Calculated properties

Within DFT-r2SCAN, a Zn atom (neighbours O at 1.91, 1.93 and 1.95 Å; nearest metal In at 2.92 Å; 2.03 Å from the defect) at an O vacancy (charge +1; the missing O was bonded to 1 In and 3 Zn; nearest metals Zn at 2.0 Å, In at 2.1 Å, Zn at 2.2 Å, Zn at 2.5 Å and Zn at 3.4 Å) in a-InGaZnO₄ (remark: not checked against measurements; a learned potential made the glass; it may ionize in a larger cell; the isotropic part lacks core polarization; this form is never the stable one in HSE06) is found to have a ⁶⁷Zn Fermi contact coupling constant of 49.2 MHz, a ⁶⁷Zn hyperfine coupling Axx (smallest-magnitude principal value) of 46.1 MHz, a principal value of A(⁶⁷Zn) with the second-largest magnitude of 48.0 MHz and a ⁶⁷Zn HFC tensor principal value of greatest magnitude of 53.4 MHz.